GGA-PBEsol predicts that a zinc dopant on a copper site (Zn_Cu) in Cu2GeS3 (Imm2, no. 44) (1-in-10 replacement) has a density of states N(E) averaged over approximately EF ± 0.4 eV of 0.135 states/eV per atom.
r2SCAN+D3(BJ) gives Ca6Cl6O2S (P-31m, no. 162) an E_form of -2.77 eV atom⁻¹.
r²SCAN predicts that neutral antisite sulfur on the lead sublattice (S_Pb) (site 2 of 3) in Cd3Pb3S5Se (P1, no. 1) (supercell size: 24 atoms, reference: pure elements) has a defect formation enthalpy ΔHf of 2.08 eV.
GAM predicts that the (001) face of Ag2Pd (Pnma, no. 62) (9.1-Å-thick slab) has a density of states N(E) averaged over approximately EF ± 0.2 eV of 0.317 states/eV per atom.
r²SCAN gives the (110) face of AlMg3Zn (C2/m, no. 12) (8.3-Å-thick slab) a WF of 3.55 eV.
GGA-PBEsol gives the (100) face of Cd4MgO5 (I-4, no. 82) (11.8-Å-thick slab) an E_vac − E_VBM of 5.75 eV.
PET-OMat-S (machine-learned potential) predicts that Co substituting for Ga in Ga2S3 (I41md) (1 in 16) has a substitution energy E_sub of 2.04 eV.
HSE12 predicts that the (11-20) face of KP2RbZn2 (P-3m1, no. 164) (4.0-Å-thick slab) has an E_vac − E_VBM of 3.64 eV.